Computed values

Calculations on the reaction Mo(N(CH3)2)4(g) + 32/13 BH3(g) → Mo(s) + 32/13 BH2N(CH3)2(g) + 8/13 HN(CH3)2(g) + 6/13 N2(g) + 24/13 CH4(g) with optB88-vdW//rev-vdW-DF2 (remark: this method missed its lab check, putting depositions too far uphill) yield a reaction energy (electronic) of -6.46 eV, a free energy change of the reaction at 200 °C, 1 bar of each gas of -7.48 eV, a free energy change of the reaction at 300 °C, 1 bar of each gas of -7.72 eV and a free energy change of the reaction at 400 °C, 1 bar of each gas of -7.96 eV. Calculations on the reaction Pt(CH3)3Cp(g) + 71/4 O3(g) → Pt(s) + 8 CO2(g) + 21/4 H2(g) + 71/4 O2(g) + 7/4 H2O(g) with r²SCAN+rVV10//rev-vdW-DF2 (remark: this method missed its lab check, putting depositions too far uphill) yield a reaction energy (electronic) of -67.80 eV, a free energy change of the reaction at 200 °C, 1 bar of each gas of -77.22 eV, a free energy change of the reaction at 300 °C, 1 bar of each gas of -79.06 eV and a free energy change of the reaction at 400 °C, 1 bar of each gas of -80.88 eV. Calculations on the reaction 1/2 [Cu(iPr-amd)]2(g) + [Al(CH3)2Cl]2(g) → Cu(s) + Al(iPr-amd)Cl2(g) + Al(CH3)3(g) + CH3(g) (iPr-amd: N,N'-diisopropylacetamidinate) with optB88-vdW//rev-vdW-DF2 (remark: this method missed its lab check, putting depositions too far uphill) yield a reaction energy (electronic) of 1.12 eV, a free energy change of the reaction at 200 °C, 1 bar of each gas of -0.22 eV, a free energy change of the reaction at 300 °C, 1 bar of each gas of -0.48 eV and a free energy change of the reaction at 400 °C, 1 bar of each gas of -0.72 eV. Calculations on the reaction W(CH3)6(g) + (CH3)2NNH2(g) → W(s) + CH3NCH2(g) + HCN(g) + 5 CH4(g) with rev-vdW-DF2 (remark: this method missed its lab check, putting depositions too far uphill) yield a reaction energy (electronic) of -4.31 eV, a free energy change of the reaction at 200 °C, 1 bar of each gas of -7.81 eV, a free energy change of the reaction at 300 °C, 1 bar of each gas of -8.48 eV and a free energy change of the reaction at 400 °C, 1 bar of each gas of -9.14 eV.